Simulation summary

- D022 Al$_{3}$Ta (I4/mmm): PET-OMAD-S (machine-learned potential) formation energy from the elements -0.31 eV/atom; vs observed: formation enthalpy -26.1 kcal/mol (298 K)
- SrPtSn2Ge (I4mm): revTPSS average DOS within approximately ±0.4 eV of the Fermi level 0.295 states/eV per atom
- GaNi$_{3}$Te$_{2}$, two-dimensional (2D) nanosheet, double layer, interlayer rotation 180°, Te at the Ni top site: r2SCAN+D3(BJ) average DOS within approximately ±0.2 eV of the Fermi level 0.579 states/eV per atom, adhesion energy between the two layers 0.459 J m⁻²
- NbTaMg$_{2}$Ca$_{2}$N$_{6}$ (C2), 1/1 SL: MS-B86bl (remark: doubtful: it includes the strain energy of another functional's geometry) formation energy from the elements -0.96 eV/atom
- GaAlFe$_{6}$ (P4/mmm), 1/1 SL: LDA (VWN) average DOS within approximately ±0.4 eV of the Fermi level 1.111 states/eV per atom, spin polarization P close to the Fermi level -11.50 %, largest on-site spin moment 2.340 μB
- TiTa (P-6m2), 1/1 SL: HSE computed band gap E$_{g}$ 0.00 eV
- Ag$_{2}$CaSrAsP (P-3m1), 2/2 SL: PET-OMAD-S (machine-learned potential) average volume per atom 22.0 Å³ per atom
- In$_{2}$Mg$_{4}$Rh$_{3}$Pt$_{3}$ (P4/mmm), 1/1 SL: HSE formation energy from the elements -0.80 eV/atom